compound; symmetry; case; functional; DOS near EF (about ±0.4 eV) [states/eV per atom]
W2GeSiO8; Cmmm, No. 65; using the Hf2GeSiO8 cell parameters; GGA-PBEsol; 0.230